{"formula": "magnesium aluminate (001)–platinum(001) interface", "xc": "r2SCAN+rVV10", "remark": "this method failed a lab check: a work of adhesion's change between two substrates", "ideal work of separation (W_sep) [J m-2]": 1.05, "work of adhesion Wad (at most 2γ_metal) [J m-2]": 1.05, "contact angle [°]": 125}